| formula | space group | method | elastic stiffness coefficient c44 [GPa] | ν (Hill average) | longitudinal acoustic velocity (polycrystalline average) [km/s] | speed of sound (shear waves, polycrystal) [km/s] | Θ_D (elastic) [K] |
|---|---|---|---|---|---|---|---|
| Mg3Ir2CuIn3 | P-62m | PET-MAD-S 1.6 (machine-learned potential) | 45.07 | 0.311 | 4.100 | 2.145 | 273.3 |